Simulation summary

* α-In<sub>2</sub>Se<sub>3</sub> homobilayer (both tetrahedrally coordinated sides at the outer surfaces) switching from AbBcA BaCcB to AbBcA CbAaC by interlayer sliding, anion sites in capitals, lowest plane first, at a biaxial strain of -1%: rev-vdW-DF2 (remark: not checked against measurements; a layer's own planes slip at some shifts, so it may keep its form only by symmetry; sensitive to the choice of valence shells; a change to the β form may be easier than sliding) barrier to relative in-plane translation of the layers 22.20 meV per unit cell, areal sliding energy barrier 1.589 meV/Å²
* orthorhombic NbNiGe (Pnma, orthorhombic), r2SCAN-optimized geometry with lattice parameters b < a < c: DFT-HSE06 resistivity–mean free path product for transport along a, constant-λ approximation 14.4 ×10⁻¹⁶ Ω m², product of bulk resistivity and electron mean free path for current along b, with constant mean free path 30.3 ×10⁻¹⁶ Ω m², c-axis ρ₀λ figure of merit in the constant-mean-free-path approximation 23.6 ×10⁻¹⁶ Ω m², ratio λ/⟨σ⟩ of mean free path to direction-averaged conductivity (constant λ) 20.7 ×10⁻¹⁶ Ω m²
* monoclinic zirconium dioxide, Si–H complex (Si<sub>Zr</sub>–H<sub>i</sub>), charge +1, atom: Si with 4 O at 1.62 to 1.69 Å, part of the defect: DFT-r2SCAN ground-state partial charge on silicon from Bader analysis 3.15 e
* amorphous mixed oxide of indium, gallium and zinc in the atomic proportions 1:3:6, Zn atom (with a share of the trapped electrons; neighbours O at 1.99, 2.00 and 2.07 Å; nearest metal Zn at 2.50 Å; 1.88 Å from the defect) at an O vacancy (charge 0; the missing O was bonded to 1 Ga and 3 Zn; nearest metals Zn at 1.5 Å, Zn at 1.6 Å, Zn at 1.9 Å, Ga at 2.6 Å and Zn at 3.1 Å): HSE06 on r2SCAN geometries (remark: such values missed their lab check; a learned potential made the glass; includes a lasting rearrangement of the glass) C_Q(⁶⁷Zn) -16.8 MHz, electric field gradient asymmetry parameter 0.74